Calculated properties

TASK run on O vacancy near the interface of SiO2 on Si3N4 (model 2), 0.6 Å deep in the a-SiO2 layer measured from interface 1, bonded to 2 Si (remark: one site in one model; shallow levels aren't counted) finished: stable charge with the Fermi level at the VBM of amorphous Si3N4 = 2 e, stable charge with the Fermi level at the CBM of amorphous Si3N4 = -1 e